Simulation summary

tetragonal Zr3Tc2Au intermetallic [P4/mmm] by r2SCAN → number of 4d electrons per zirconium atom in filled states 3.0, occupied Zr 4d band centre relative to EF -2.31 eV, number of 4d electrons per technetium atom in filled states 6.3, occupied Tc 4d band centre relative to EF -2.02 eV, number of 5d electrons per gold atom in filled states 9.5, occupied Au 5d band centre relative to EF -5.44 eV
tetragonal TaNb6W intermetallic [P4/mmm] by r2SCAN → number of 5d electrons per tantalum atom in filled states 3.9, occupied Ta 5d band centre relative to EF -1.62 eV, number of 4d electrons per niobium atom in filled states 4.3, occupied Nb 4d band centre relative to EF -1.74 eV, number of 5d electrons per tungsten atom in filled states 4.9, occupied W 5d band centre relative to EF -1.87 eV
tetragonal Sr2Y2Si2O [I4/mmm] by r2SCAN → number of 4d electrons per yttrium atom in filled states 1.8, occupied Y 4d band centre relative to EF -3.06 eV, number of 3p electrons per silicon atom in filled states 3.8, occupied Si 3p band centre relative to EF -1.52 eV, number of 2p electrons per oxygen atom in filled states 5.0, occupied O 2p band centre relative to EF -5.57 eV
monoclinic barium calcium americium oxide Ba2CaAmO6 [P2_1/c] by r2SCAN → number of 5p electrons per barium atom in filled states 5.9, occupied Ba 5p band center relative to the valence band maximum -11.23 eV, number of 6d electrons per americium atom in filled states 1.7, occupied Am 6d band center relative to the valence band maximum -3.27 eV, number of 5f electrons per americium atom in filled states 5.8, occupied Am 5f band center relative to the valence band maximum -1.80 eV
TiCu4ZnIn2 [P4/mmm] by r2SCAN → number of 5s electrons per indium atom in filled states 1.3, occupied In 5s band centre relative to EF -6.66 eV, number of 5p electrons per indium atom in filled states 3.0, occupied In 5p band centre relative to EF -3.49 eV
tetragonal mercury bismuth antimonide HgBiSb [I4mm] by r²SCAN+rVV10 → number of 5s electrons per antimony atom in filled states 1.8, occupied Sb 5s band centre relative to EF -9.05 eV, number of 5p electrons per antimony atom in filled states 3.3, occupied Sb 5p band centre relative to EF -2.88 eV
MgRh5In4 [P4/mmm] by r2SCAN → number of 4d electrons per rhodium atom in filled states 8.6, occupied Rh 4d band centre relative to EF -2.41 eV, number of 5s electrons per indium atom in filled states 1.0, occupied In 5s band centre relative to EF -6.92 eV, number of 5p electrons per indium atom in filled states 2.0, occupied In 5p band centre relative to EF -4.13 eV
monoclinic uranyl iodate [P2_1/c] by r2SCAN → number of 6d electrons per uranium atom in filled states 1.6, occupied U 6d band center relative to the valence band maximum -3.04 eV, number of 5f electrons per uranium atom in filled states 2.6, occupied U 5f band center relative to the valence band maximum -1.59 eV, number of 5p electrons per iodine atom in filled states 2.2, occupied I 5p band center relative to the valence band maximum -4.88 eV
orthorhombic bismuth titanium sulfide BiTiS3 [Pnma] by r²SCAN+rVV10 → number of 6s electrons per bismuth atom in filled states 1.9, occupied Bi 6s band centre relative to EF -11.40 eV, number of 6p electrons per bismuth atom in filled states 2.2, number of 3d electrons per titanium atom in filled states 2.7, occupied Ti 3d band centre relative to EF -2.89 eV, number of 3p electrons per sulfur atom in filled states 4.7
triclinic C2H7K2NO13V2 [P-1] by r²SCAN+U+rVV10 → number of 3p electrons per potassium atom in filled states 6.0, occupied K 3p band center relative to the valence band maximum -12.01 eV, number of 3d electrons per vanadium atom in filled states 2.9, occupied V 3d band center relative to the valence band maximum -3.56 eV, number of 2p electrons per carbon atom in filled states 2.2, occupied C 2p band center relative to the valence band maximum -6.47 eV
La9Ru2Ir4 [P-3c1] by r2SCAN → number of 5d electrons per iridium atom in filled states 8.0, occupied Ir 5d band centre relative to EF -2.50 eV
tetragonal Ti8RhPd3 intermetallic [P4/mmm] by r2SCAN → number of 3d electrons per titanium atom in filled states 2.9, occupied Ti 3d band centre relative to EF -1.58 eV, number of 4d electrons per rhodium atom in filled states 8.3, occupied Rh 4d band centre relative to EF -3.42 eV, number of 4d electrons per palladium atom in filled states 9.2, occupied Pd 4d band centre relative to EF -4.11 eV
triclinic rubidium copper nickel chloride Rb2Cu2NiCl6 [P-1] by r²SCAN+U+rVV10 → number of 4p electrons per rubidium atom in filled states 6.0, occupied Rb 4p band center relative to the valence band maximum -10.70 eV, number of 3d electrons per copper atom in filled states 9.8, occupied Cu 3d band center relative to the valence band maximum -1.01 eV, number of 3d electrons per nickel atom in filled states 8.3, occupied Ni 3d band center relative to the valence band maximum -4.57 eV
orthorhombic ScFeGa intermetallic [Imma] by r2SCAN → number of 3d electrons per scandium atom in filled states 1.9, occupied Sc 3d band centre relative to EF -1.71 eV, number of 3d electrons per iron atom in filled states 6.8, occupied Fe 3d band centre relative to EF -2.39 eV, number of 4s electrons per gallium atom in filled states 1.1, occupied Ga 4s band centre relative to EF -7.13 eV
monoclinic C8H7BrO [Cc] by r²SCAN+rVV10 → number of 2p electrons per carbon atom in filled states 2.8, occupied C 2p band center relative to the valence band maximum -4.42 eV, number of 1s electrons per hydrogen atom in filled states 0.7, occupied H 1s band center relative to the valence band maximum -4.97 eV, number of 2p electrons per oxygen atom in filled states 4.6, occupied O 2p band center relative to the valence band maximum -2.86 eV
tetragonal La2Au3Ga4Al intermetallic [P-4m2] by r2SCAN → number of 4s electrons per gallium atom in filled states 1.2, occupied Ga 4s band centre relative to EF -6.64 eV, number of 4p electrons per gallium atom in filled states 2.3, occupied Ga 4p band centre relative to EF -3.07 eV, number of 3p electrons per aluminum atom in filled states 2.1, occupied Al 3p band centre relative to EF -3.62 eV